Calculated properties

- Cs2TiCl4Br2 (space group Imm2, No. 44), (1 1 0) face, 18.0 Å slab: DFT-PBEsol mean distance to the nearest neighbour 2.655 Å, distance between the film's outermost nuclei 15.03 Å, shortest distance between two atoms 2.313 Å
- HfTiN2 (space group P4/mmm, No. 123), (1 1 0) face, 8.8 Å slab: DFT-PBEsol mean distance to the nearest neighbour 2.085 Å, distance between the film's outermost nuclei 6.672 Å, shortest distance between two atoms 1.961 Å
- CaZn2AsSb (space group P3m1, No. 156), (11-20) face, 6.4 Å slab: DFT-PBEsol mean distance to the nearest neighbour 2.607 Å, distance between the film's outermost nuclei 4.940 Å, shortest distance between two atoms 2.458 Å
- LiMgPdSn-type VFeCoSi, (1 1 0) face, 6.0 Å slab: DFT-PBE mean distance to the nearest neighbour 2.373 Å, distance between the film's outermost nuclei 4.054 Å, shortest distance between two atoms 2.314 Å